First-principles data

We ran r2SCAN on the Pd-Cu compound Pd₇Cu₅ (C2/m) and found that its unit-cell parameter a is 7.276 Å, its b lattice parameter is 4.293 Å, its lattice parameter c is 10.46 Å, its calculated density is 10.81 g/cc, its ⟨d_NN⟩ is 2.539 Å and its ∠(a, c) of the conventional cell is 91.71 deg.

When CaZrP (calcium zirconium phosphide) (P4/nmm) is calculated with PET-OMAD-S (machine-learned potential), the isotropic shear modulus μ (Hill approximation) is 38.24 GPa, the Young's modulus (Voigt–Reuss–Hill average) is 96.37 GPa, the C11 is 105.3 GPa, the C12 is 68.64 GPa, the C13 is 35.05 GPa and the C33 is 116.5 GPa.

We ran rVV10 on PbZnTe₂ (lead zinc telluride) (R3m) and found that its calculated bandgap is 0.65 eV.

When BaSr₃S₄ (barium strontium sulfide) (P6₃/mmc) is calculated with LDA (remark: doubtful: it includes the strain energy of another functional's geometry), the energy of mixing ΔE_mix (reference states: BaS and SrS, both in space group P63/mmc) is 23.09 meV atom⁻¹.

We ran PET-OMat-S+D3(BJ) (machine-learned potential) on Na₂ScSbSeS₃ (Pm) and found that its volume is 21.5 Å³/atom.

When Bi₅SbS₂Te₇ (Cm) is calculated with MACE-MPA-0+D3(BJ) (machine-learned potential), the volume is 31.8 Å³/atom.

When the Zr-Al compound Zr₅Al (P6̄2m) is calculated with LAK (remark: doubtful: it includes the strain energy of another functional's geometry), the heat of formation is -0.12 eV atom⁻¹.

We ran r²SCAN+rVV10 on As substituting for Te (site 1 of 3) in WMoSTe3 (Cm) (1 in 12) (remark: doubtful: the moment doesn't fit the electron count, so bands are partly filled on this k-mesh) and found that its net μ_spin per cell is 0.729 μB and its max. atomic spin moment m_s is 0.146 μB.

When a neutral Gd vacancy in GdAlO3 (Imma) (40-atom cell) is calculated with PBEsol, the net μ_spin per cell is 46 μB and the max. atomic spin moment m_s is 6.855 μB.

We ran SCAN+rVV10 on the (001) surface of TiGa (I41/amd) (9.6 Å film) (remark: doubtful: it includes the strain energy of another functional's geometry) and found that its surface energy σ is 1.76 J m-2.

When Nb substituting for In in beta-InSe (P63/mmc) (1 in 16) is calculated with PBEsol+DMFT, the largest long-lived d-shell local moment in the paramagnetic state is 1.765 μB and the highest instantaneous on-site magnetic moment of the d electrons is 2.238 μB.

When the (001) face of Fe₈Al₂Si (iron aluminum silicide) (C2/m) (15.8 Å film) is calculated with PBEsol+DMFT, the largest long-lived d-shell local moment in the paramagnetic state is 2.292 μB and the highest instantaneous on-site magnetic moment of the d electrons is 2.580 μB.

When Mn2Co3PtNi2 (Cmmm) is calculated with PBEsol, the volume is 11.2 Å³/atom.

We ran OFR2 on a mercury-on-zinc substitution (Hg(Zn)) in CsAuZnTe₂ (cesium gold zinc telluride) (C2/m) (1 in 6) (remark: doubtful: it includes the strain energy of another functional's geometry) and found that its substitutional energy is 0.68 eV.

When Ba₄SnGeP₄ (P2₁) is calculated with r2SCAN, the mean Ge–neighbor distance (3 nearest neighbors) is 2.417 Å and the mean Sn–neighbor distance (3 nearest neighbors) is 2.535 Å.

We ran PBEsol on La₄Zn₄SiGe₃ (C2) and found that its speed of sound (longitudinal, polycrystalline) is 4.811 km/s, its transverse wave speed c_T in a polycrystalline solid is 2.907 km/s and its elastic Debye temperature θ_D is 340.9 K.

We ran PBEsol on a neutral iridium vacancy (V(Ir)) (4-fold site) in Mo₂Ir₃B₅ (molybdenum iridium boride) (Imm2) (50-atom cell) and found that its electronic density of states near the Fermi level (within about 0.4 eV) is 0.360 states/eV per atom.

We ran r2SCAN on an antimony-on-silicon substitution (Sb(Si)) (site 5 of 5) in GeSi₁₁ (P31m) (1 in 66) and found that its substitutional energy is 1.04 eV.

We ran HSE06 on a bismuth-on-germanium substitution (Bi(Ge)) in wurtzite-stannite Cu₂CdGeS₄ (1 in 4) (remark: doubtful: it includes the strain energy of another functional's geometry) and found that its substitutional energy is 2.05 eV.

We ran r2SCAN on the (112̄0) face of Cs₂K₂HgSb₂ (cesium potassium mercury antimonide) (R3̄m) (15.2 Å film) and found that its calculated bandgap is 0.87 eV.

When hexagonal diamond Si(101̄1) (P6₃/mmc) (4.4 Å film, hydrogen-capped) is calculated with HSE12s, the calculated minimum direct energy gap is 2.739 eV. Measurements on bulk Si (phase not stated) find a smallest direct gap of 3.4 eV (4 K).

We ran HSE06 on an arsenic-on-tellurium substitution (As(Te)) in BeZn₃Te₄ (beryllium zinc telluride) (I4̄2m) (1 in 16) and found that its calculated maximum gap around the Fermi energy is 2.589 eV and its calculated energy of the lowest unoccupied state relative to the highest occupied state is 0.000 eV.

When a silicon-on-arsenic substitution (Si(As)) in NaCl-type UAs (1 in 16) is calculated with PBEsol, the electronic density of states near the Fermi level (within about 0.4 eV) is 2.840 states/eV per atom, the degree of spin polarisation around E_F is 71.26 %, the net μ_spin per cell is 35.19 μB and the max. atomic spin moment m_s is 1.865 μB.

When the neutral arsenic self-interstitial (Asᵢ) in InAl₃As₃Sb (R3m) (32-atom cell, from the pure elements) is calculated with PBEsol, the E_f is 2.42 eV.

When Pb₂SiGeO₆ (Fm3̄m) is calculated with HSE06, the volume is 10.7 Å³/atom.

We ran r2SCAN on a neutral mercury-on-zinc antisite defect (Hg(Zn)) (site 3 of 3) in Hg₂Zn₃Se₂Te₃ (Cm) (30-atom cell) and found that its average displacement of first-nearest-neighbor atoms away from the defect site is 0.159 Å and its max. displacement of host atoms is 0.163 Å.

We ran HSE06 on the (001) face of Sc-Zr-Co compound Sc₃Zr₂Co₂ (C2/m) (14.9 Å film) and found that its calculated bandgap is 0.00 eV.

We ran PET-OMAD-S (machine-learned potential) on GeSe (R-3m) (remark: doubtful: it includes the strain energy of another functional's geometry) and found that its heat of formation is -0.26 eV atom⁻¹. When GeSe (Pnma) is measured, the formation enthalpy is -50.3 kJ/mol (298.15 K).

When Sr₂CaCu₃O₆ (strontium calcium copper oxide) (C2/m) is calculated with SevenNet-0 (machine-learned potential), the isotropic shear modulus μ (Hill approximation) is 58.69 GPa, the Young's modulus (Voigt–Reuss–Hill average) is 149.8 GPa, the highest zone-center phonon frequency of the computed cell is 494.8 1/cm, the energy of mixing ΔE_mix (reference states: SrCuO₂ and CaCuO₂, both in space group P4/mmm) is 7.662 meV atom⁻¹, the VRH Poisson's ratio is 0.277 and the speed of sound (longitudinal, polycrystalline) is 5.984 km/s.

We ran HSE06 on a gallium-on-zinc substitution (Ga(Zn)) (site 3 of 4) in BeZn₄Te₅ (beryllium zinc telluride) (R3m) (1 in 16) (remark: doubtful: it includes the strain energy of another functional's geometry) and found that its substitutional energy is 1.51 eV.

When an arsenic-on-nitrogen substitution (As(N)) (site 3 of 7) in Ga₆Al₂N₇P (P3m1) (14.3% As) is calculated with r2SCAN, the electronic density of states near the Fermi level (within about 0.4 eV) is 0.068 states/eV per atom.

When K₂CuAgHf₂S₆ (Amm2) is calculated with PBEsol (remark: doubtful: the cell and its end members may not have kept one structure), the energy of mixing ΔE_mix (reference states: KCuHfS₃ and KAgHfS₃, both in space group Cmcm) is 1.898 meV atom⁻¹.